Computed values

We ran HSE06 on CoGa5(BO3)6 (P321) and found that its calculated electronic band gap is 3.87 eV.
When Lu3O3(OH)Se (No. 166) is calculated with optB86b-vdW, the crystal density is 8.88 g/cm³ and the formation energy ΔE_cp relative to the most competing phases is 27 meV atom⁻¹.
We ran r²SCAN+rVV10 on Ce2Ac2O7 (No. 227) and found that its enthalpy of formation is -3.73 eV per atom.
When Li2Tl (No. 191) is calculated with r²SCAN, the V/N is 19.0 Å^3/atom.
When RbScO2 (No. 194) is calculated with HSE06, the enthalpy of formation is -2.77 eV per atom.
When Ba4CuNiTi2O12 (No. 12) is calculated with r²SCAN, the maximum atomic magnetic moment μ_max is 0.57 μB, the magnetic polarization J is 0.00 T and the energy of the lowest non-ferromagnetic order relative to the ferromagnetic state is -2 meV per magnetic atom.
We ran r²SCAN+U on KMn8O16 (P1) and found that its V/N is 11.1 Å^3/atom.
We ran r²SCAN on a (10-1)-oriented surface of Cu2Mo4O13 (No. 13) and found that its surface energy is 0.27 J/m^2.
We ran PBEsol on W2AlGeB2 (No. 38) and found that its G is 140 GPa and its E-modulus is 351 GPa.
When Pt3Ag (No. 65) is calculated with r²SCAN, the G is 73 GPa and the E-modulus is 197 GPa.
When Mo9O23F8 (No. 7) is calculated with r²SCAN+U+rVV10, the crystal density is 4.35 g/cm³ and the formation energy ΔE_cp relative to the most competing phases is 6 meV atom⁻¹.
We ran r²SCAN+rVV10 on ScZr3C3 (No. 10) and found that its enthalpy of formation is -0.89 eV per atom.